Computed values

3C-silicon carbide [F4̄3m, no. 216], Pt at the C position (Pt_C), [defect] = 1×10²⁰ cm⁻³, q = +2, ignoring scattering from mobile carriers; HSE06 (partly with r2SCAN force constants) + T-matrix and Boltzmann transport (remark: the same calculation in r2SCAN missed its lab check on dopants that give free carriers; the defect's scattering is probably a little low; from a small supercell, whose images affect the defect strongly); suppression of the phonon thermal conductivity at 300 K 68 %; thermal resistivity increment ΔW (300 K) 4.0 m K/kW